Simulation summary

B$_3$C$_4$La$_4$ [#10]
functional: r2SCAN
density of states at the Fermi energy: 0.18 per eV per atom

BaCu2Bi2 [P4/nmm]
functional: r2SCAN+rVV10
mean imaginary part of the interband dielectric function from 800 to 2500 nm: 18